Relaxed structures from a DFT study of N on O's site near the interface of amorphous HfO2 on amorphous In3GaZn2O8

They can include metastable forms and reference structures, such as a clean host or a free molecule. Learned potentials proposed many of the starting structures, and made any amorphous part.

A periodic cell (Ga20Hf80In60NO319Zn40, charge +5), relaxed in HSE06:
520
Lattice="11 11 0 -11 11 0 0 0 26.6804" pbc="T T T"
O 4.36 5.809 0.329
In 1.714 9.264 0.292
O 4.302 16.747 0.327
In 1.72 20.24 0.257
O -5.923 10.984 0.495
O 5.045 11.046 0.558
Ga 0.818 4.082 0.722
O -7.523 8.271 0.708
O 3.478 8.304 0.741
Ga 0.835 15.087 0.771
In -1.359 1.835 0.947
O -0.502 5.397 0.919
O -0.489 16.399 0.888
In -1.355 12.816 0.973
O 0.394 7.803 1.135
Zn -5.906 12.849 1.069
Zn 5.072 12.921 1.108
O 0.421 18.779 1.105
O -3.985 5.311 1.446
Zn -4.095 7.404 1.436
Zn 6.915 7.413 1.409
O -3.973 16.32 1.417
O -3.564 9.654 1.472
O 7.427 9.672 1.462
O -2.145 7.356 1.58
O -2.129 18.369 1.561
In -1.37 9.392 1.812
In -1.386 20.414 1.788
O 0.598 2.593 1.883
O 1.95 5.081 1.907
O 0.721 10.217 1.941
In -9.101 11.944 1.906
O 0.595 13.599 1.91
O 0.7 21.215 1.88
In -6.15 9.507 1.96
In 4.856 9.535 1.986
In 1.899 11.954 1.991
O 1.932 16.047 2.023
In 3.675 6.535 2.116
In 3.668 17.507 2.122
Zn -3.78 11.39 2.29
Zn 7.224 11.421 2.293
In -2.098 16.282 2.314
In -2.109 5.278 2.357
Ga 0.735 6.456 2.393
O -7.426 13.138 2.378
O 3.562 13.175 2.428
Zn -5.061 15.116 2.414
Ga 0.748 17.474 2.401
O -1.759 11.405 2.494
O 9.238 11.419 2.48
O -4.554 13.267 2.495
O 6.424 13.284 2.549
Zn 5.953 15.141 2.499
O -1.836 3.212 2.759
O -5.624 7.622 2.766
O 5.399 7.636 2.761
O -1.818 14.224 2.759
O -7.88 10.416 2.894
O 3.131 10.418 2.974
Zn 3.02 3.81 3.169
O 2.128 7.326 3.289
Zn 3.035 14.811 3.329
O 2.127 18.373 3.267
O 4.611 5.027 3.433
O -5.219 10.7 3.547
O 4.605 16.04 3.482
O 5.806 10.699 3.566
O -0.479 16.935 3.646
O -0.502 5.974 3.656
In 1.567 9.227 3.729
In 1.542 20.269 3.682
Zn -6.774 11.854 3.801
Zn 4.283 11.888 3.806
O -0.705 9.105 3.912
Zn -3.192 13.379 3.911
O -0.731 20.104 3.874
In -0.013 3.341 3.969
Zn 7.776 13.449 3.983
In 0.01 14.427 3.973
O -3.103 5.627 4.249
O -3.065 16.656 4.209
O 0.671 1.272 4.275
O 0.671 12.335 4.286
In -1.008 11.125 4.531
In 9.95 11.121 4.519
In 5.815 6.586 4.627
O 1.845 3.963 4.659
In -5.223 6.588 4.677
In -1.744 7.394 4.678
In -1.733 18.392 4.657
O -3.702 8.095 4.864
O 7.309 8.098 4.92
O 1.872 14.906 4.853
O -2.945 11.652 4.957
O 8.027 11.694 4.959
In -4.347 9.933 5.309
In 6.669 9.947 5.34
O -7.497 12.315 5.476
O 3.536 12.399 5.457
O -1.205 3.648 5.628
O -3.862 14.059 5.608
O 3.901 6.886 5.716
O -9.116 9.357 5.731
O 7.074 14.116 5.701
O -1.16 14.711 5.651
O 3.832 17.904 5.682
O 1.892 9.165 5.788
Ga -2.861 15.645 5.792
Ga -2.898 4.672 5.862
In 2.62 5.24 6.065
In -9.445 12.121 6.199
In 1.581 12.345 6.192
O -6.237 9.697 6.328
In 2.632 16.257 6.251
O -4.659 16.445 6.273
O -4.655 5.546 6.388
O 4.767 9.74 6.35
Ga -7.638 8.475 6.503
Ga 3.432 8.451 6.527
O -0.223 11.052 6.534
O 10.673 11.053 6.534
Zn -5.498 14.523 6.538
O -1.004 18.93 6.518
O -1.097 7.957 6.565
Ga 4.3 11.471 6.847
Ga -6.709 11.4 6.873
In -3.356 12.418 6.947
Zn 5.538 14.631 6.916
Zn 0.351 9.175 6.968
In 7.661 12.458 6.951
Zn 0.369 20.205 6.969
O 3.838 4.056 7.209
O -3.579 10.362 7.206
O 7.474 10.395 7.224
O 1.006 5.496 7.299
O -5.415 12.57 7.405
O 5.604 12.598 7.427
O -2.196 16.366 7.421
O -2.138 5.319 7.455
O 1.035 16.523 7.493
In -0.413 3.946 7.621
O 3.86 15.28 7.553
In -0.423 15.006 7.664
O 2.762 11.409 7.828
O 0.894 2.254 7.892
Ga -1.841 7.058 7.935
O -8.216 11.311 7.91
O 0.883 13.321 7.926
Ga -1.723 18.074 7.919
O -1.891 2.32 8.107
O -1.896 13.287 8.066
Zn -4.331 16.963 8.062
Zn -4.603 6.091 8.204
O 2.833 19.129 8.244
O 2.979 8.119 8.356
In -0.6 11.6 8.523
In 10.366 11.606 8.579
O -4.514 15.005 8.675
O -3.35 18.593 8.707
Zn 1.382 6.534 8.849
O -3.42 7.579 8.781
O 0.609 9.666 8.914
O 6.391 15.119 8.851
O 0.509 20.782 8.874
Zn 1.536 17.714 8.982
In -3.985 9.692 9.09
In 7.083 9.727 9.108
Zn -8.712 12.893 9.187
In -6.507 15.347 9.164
O -0.531 7.062 9.287
O -0.515 18.006 9.31
In 2.728 10.024 9.393
Zn -5.559 12.3 9.421
Zn 5.455 12.36 9.429
Zn 2.17 13.096 9.379
In -8.325 9.79 9.538
O -1.922 10.05 9.626
O -6.016 10.39 9.643
O 5.023 10.408 9.581
In 4.373 15.517 9.593
O 5.466 6.323 9.723
In -2.91 3.383 9.77
O -0.857 4.263 9.798
O 2.866 5.407 9.758
O 9.074 10.064 9.798
O -3.695 12.157 9.755
O 7.316 12.251 9.766
In -2.937 14.272 9.754
O -0.98 15.232 9.787
O -5.693 6.49 9.866
O -6.959 13.491 9.946
O 4.045 13.506 9.931
In 3.752 7.308 10.216
Ga -0.607 8.822 10.163
Ga -0.445 19.791 10.244
O 2.711 16.692 10.286
O -0.511 1.256 10.535
O -0.504 12.168 10.475
O -8.738 11.501 10.687
O 2.393 11.53 10.738
O 1.411 19.081 10.733
Ga -1.183 5.887 10.788
Ga -1.19 16.855 10.801
In -3.852 18.048 10.82
O 1.626 7.128 10.943
In -3.969 7.104 11.036
O 6.576 8.977 11.144
O -2.97 5.282 11.171
In -7.209 7.249 11.157
O -4.271 9.173 11.204
In -2.395 11.515 11.232
O 1.68 14.013 11.163
O -1.807 7.652 11.306
O 3.489 9.022 11.336
In 8.573 11.627 11.271
O -3.013 16.227 11.267
O -1.799 18.634 11.291
O 1.835 3.152 11.393
Ga 5.084 10.052 11.539
O -7.388 9.212 11.648
Ga -5.783 10.191 11.63
In -0.348 14.004 11.575
In -0.257 3.034 11.668
In 2.045 5.159 11.723
O -2.435 13.64 11.733
O -2.379 2.728 11.78
O 0.103 9.472 11.829
Zn -10.279 11.316 11.81
Zn 0.807 11.312 11.786
In -7.57 12.825 11.893
In 3.598 12.947 11.958
In 2.075 15.79 12.131
O -0.206 20.647 12.079
O -0.13 5.178 12.203
O 5.409 11.811 12.244
O -5.637 12.019 12.241
O 4.082 15.095 12.151
O -0.083 16.225 12.157
O 4.356 4.621 12.279
O 4.926 6.612 12.595
O -5.579 6.821 12.575
In 1.53 8.188 12.689
N 5.161 5.384 12.802
In 1.287 19.285 12.816
Zn -2.927 4.211 12.905
Zn -3.133 14.978 12.966
In -1.9 19.768 13.041
In -1.704 8.712 13.103
O -2.421 10.638 13.052
O 8.142 10.731 13.075
O -0.098 12.467 13.078
O -0.131 1.443 13.2
O 2.596 17.594 13.209
Ga 5.032 16.151 13.285
O 2.19 6.172 13.61
O 5.124 9.743 13.568
O -8.38 11.949 13.607
O 2.645 12.028 13.596
O -5.692 10.053 13.69
O 6.419 15.095 13.803
O -0.182 7.514 13.895
Zn -5.027 8.223 13.948
O 1.198 14.885 13.946
O -0.361 18.455 13.862
O -3.211 7.682 14.033
O 7.656 7.683 13.959
Zn 5.818 7.995 13.98
O -4.492 14.015 14.013
O 1.196 3.683 14.07
Hf 6.256 11.333 14.218
Hf 0.051 5.581 14.321
Zn -7.581 10.26 14.274
Hf -4.825 11.901 14.322
O -1.857 15.546 14.348
Hf -0.066 16.512 14.327
O -1.722 4.539 14.397
Zn 3.331 10.398 14.375
O 2.419 8.701 14.465
Zn -1.326 11.628 14.501
Zn 9.543 11.659 14.556
Hf 1.115 12.975 14.68
O 2.204 19.756 14.672
Hf 1.078 1.566 14.861
O 4.329 16.287 15.017
Ga 2.552 4.19 15.131
O 5.21 12.875 15.101
O 0.377 10.882 15.343
O -3.088 11.614 15.305
Hf 3.119 17.95 15.317
O 0.232 21.727 15.335
O 4.137 4.995 15.369
Hf 3.061 7.042 15.422
Zn -2.65 17.75 15.44
Zn -2.709 6.674 15.538
O 7.906 11.348 15.463
O -6.133 8.018 15.582
O -6.111 12.96 15.613
O -0.657 13.39 15.603
O -0.673 2.246 15.721
O 4.897 7.768 15.676
Hf -5.132 14.828 15.751
Hf 5.818 14.861 15.763
O 1.45 16.897 15.791
O 1.554 5.601 15.984
O 5.588 10.589 16.072
O -3.945 16.4 16.101
O -0.939 5.94 16.215
O -5.179 10.726 16.223
O -8.235 10.905 16.159
O 2.4 13.345 16.238
O -1.035 16.897 16.208
O 2.276 2.719 16.252
O 2.955 10.694 16.331
Hf -1.735 3.819 16.389
O -4.055 5.425 16.358
O 7.495 13.781 16.393
Hf -1.796 14.834 16.39
O -3.566 13.785 16.548
Hf 1.21 20.583 16.685
Hf 1.199 9.773 16.756
Hf 4.248 12.183 16.823
O 7.55 7.797 17.031
O -3.363 7.888 17.038
O 2.215 7.83 17.086
Hf -5.162 8.835 17.138
Hf -6.723 11.734 17.114
Hf 5.732 8.878 17.215
O 2.425 18.854 17.241
Hf -3.237 11.899 17.309
O 4.656 14.325 17.316
O -0.316 8.265 17.448
Hf 7.774 11.923 17.364
O -0.315 19.218 17.369
O 0.049 15.084 17.577
Hf 0.562 17.334 17.611
O 0.014 4.038 17.679
Hf 0.539 6.409 17.685
O 9.4 10.624 17.723
O -1.588 10.662 17.684
Hf 1.937 14.279 17.916
Hf 1.84 3.343 18.095
O -5.393 15.312 18.097
Hf -4.03 16.923 18.1
O -2.414 4.62 18.184
O -2.476 15.651 18.187
O -1.793 2.016 18.33
Hf -3.94 5.969 18.335
O 5.895 12.193 18.286
O -1.79 13.052 18.274
O 5.241 7.287 18.446
O -5.767 7.41 18.381
Hf -2.033 8.789 18.412
O -6.629 9.99 18.38
O -9.774 10.605 18.438
O -5.024 12.241 18.425
Hf -2.072 19.732 18.366
O 4.449 9.809 18.546
O -3.852 9.948 18.532
O 7.131 9.936 18.462
O 1.184 10.674 18.528
O -7.567 13.013 18.586
O 3.309 12.866 18.674
O 2.099 16.162 18.673
O 2.121 5.192 18.751
O 0.835 13.127 19.144
O 0.912 1.995 19.193
Hf 10.425 11.484 19.28
Hf -0.597 11.57 19.286
O 5.905 15.796 19.283
Hf -7.468 8.136 19.358
Hf 5.199 13.967 19.426
Hf -1.029 14.672 19.444
O -2.832 18.097 19.439
Hf -1.093 3.649 19.488
O -0.357 5.934 19.512
O -2.735 7.163 19.51
Hf -5.734 13.921 19.542
O -0.389 16.89 19.467
Hf 3.681 8.142 19.589
O 1.462 18.721 19.735
O 1.57 7.751 19.797
Hf 5.84 10.688 20.021
O -1.047 20.405 20.008
O -1.046 9.48 20.051
Hf -5.103 10.629 20.051
Hf -8.527 11.669 20.08
Hf 2.434 11.709 20.131
O 6.808 13.438 20.467
O -4.112 13.715 20.512
Hf 1.467 16.779 20.622
O 3.578 17.554 20.591
O -1.189 1.914 20.749
O -2.364 4.537 20.738
Hf 1.493 5.807 20.684
O 3.638 6.477 20.71
O -8.303 9.717 20.701
O 4.479 12.025 20.719
O -6.468 12.061 20.67
O -1.226 12.966 20.733
O -2.337 15.547 20.712
O -5.982 9.001 20.814
O 2.689 9.769 20.813
O 0.473 3.979 20.95
O 5.024 9.014 20.966
O -10.365 11.146 21.003
O 0.575 11.205 21.042
O 0.423 15.005 21.015
O 4.287 14.68 21.128
Hf -1.767 17.382 21.081
Hf -1.745 6.377 21.173
Hf 0.679 9.099 21.232
O -6.64 14.747 21.156
Hf 0.68 20.042 21.2
O 7.315 10.615 21.301
O -3.705 10.685 21.391
O -8.679 12.923 21.675
O 2.253 12.954 21.734
O 0.064 17.982 21.849
O 0.084 7 21.884
Hf 7.41 14.481 22.001
Hf 0.331 2.138 22.075
O -2.995 7.653 22.096
Hf 0.257 13.17 22.124
Hf -3.471 14.613 22.131
O -2.962 18.64 22.103
Hf 4.368 16.503 22.185
O -4.617 5.219 22.384
Hf 4.348 5.531 22.371
O -4.627 16.3 22.363
O 2.234 16.652 22.497
O 2.198 5.629 22.574
Hf -7.106 9.118 22.586
Hf 3.842 9.205 22.691
Hf -2.796 9.556 22.684
Hf 8.203 9.56 22.653
Hf -6.827 13.144 22.671
Hf 4.111 13.178 22.669
O -0.788 9.401 22.828
O 1.959 19.556 22.796
O -0.788 20.411 22.793
O 1.926 8.579 22.858
O -2.157 5.41 23.075
O -6.762 11.019 23.07
O -2.21 16.32 23.069
O -6.191 7.369 23.21
O 4.174 11.094 23.162
O -4.788 13.387 23.24
O -2.173 2.659 23.279
O 4.73 7.43 23.314
O 6.151 13.36 23.251
O -2.051 13.621 23.307
O 4.014 15.081 23.604
O 0.589 0.689 23.694
O 4.009 4.013 23.67
O 0.579 11.703 23.749
O 0.396 3.253 23.781
Hf -3.768 6.611 23.806
O 0.443 14.286 23.835
Hf -3.737 17.633 23.82
Hf 1.345 17.865 23.818
Hf 1.319 6.882 23.873
O 7.276 8.684 24.248
O 8.609 10.948 24.232
O -3.734 8.674 24.262
O -2.379 10.93 24.256
Hf -1.313 4.227 24.543
O -7.802 12.777 24.516
O 3.207 12.89 24.599
Hf -1.268 15.226 24.582
Hf -0.493 10.257 24.724
Hf -3.454 12.703 24.692
Hf 7.507 12.73 24.694
Hf -0.498 21.262 24.685
O -7.245 9.185 24.808
O -0.087 5.913 24.927
O 3.719 9.258 24.889
O -4.864 11.219 24.923
O -0.085 16.935 24.884
O -5.262 5.814 25.007
O 5.728 5.822 24.964
O 6.127 11.21 24.955
O 2.808 17.311 25.015
O 2.805 6.317 25.054
Hf 1.165 1.908 25.238
Hf -6.871 11.095 25.244
O 0.59 19.519 25.226
O 0.587 8.515 25.268
Hf 4.123 11.178 25.315
Hf 1.16 12.918 25.29
O -2.995 14.541 25.449
O -2.972 3.53 25.503
O -2.607 6.275 25.48
O -2.588 17.285 25.476
Hf 3.843 4.366 25.642
Hf -6.524 7.383 25.619
Hf 4.477 7.433 25.614
Hf 3.845 15.317 25.584
Hf -3.722 9.902 26.09
Hf 7.3 9.915 26.075
O -0.141 0.587 26.176
O -0.41 3.134 26.18
O -1.715 9.162 26.223
O -0.152 11.568 26.225
O -0.428 14.12 26.212
O -1.697 20.174 26.205
O 2.161 3.503 26.257
Zn -4.254 4.709 26.322
O 5.282 14.162 26.348
O 2.144 14.547 26.283
Zn -4.254 15.718 26.293
Hf -0.998 7.12 26.381
O -5.743 14.211 26.418
Hf -0.962 18.138 26.356
O 6.059 8.309 26.532
O -8.608 11.284 26.486
O 2.373 11.33 26.535
O -4.954 8.294 26.552
O -3.054 11.982 26.635
O 7.957 11.976 26.63
